DFT results

According to DFT-r2SCAN, LaPd₂In₂ (P2₁/m) has a states at the Fermi level per eV per atom of its element (La 5d) of 0.81, a states at the Fermi level per eV per atom of its element (La 4f) of 0.081, a states at the Fermi level per eV per atom of its element (Pd 4d) of 0.18, a states at the Fermi level per eV per atom of its element (In 5s) of 0.045 and a states at the Fermi level per eV per atom of its element (In 5p) of 0.53. At the DFT-r2SCAN level, YTa₂Ga₄ (I4/mmm) shows a shear modulus of 79.3 GPa, a Young's modulus of 199 GPa, a Poisson ratio of 0.25, a density of 9.74 g/cm³, a hydrostatic bulk modulus of 134 GPa and a universal anisotropy index of 0.48.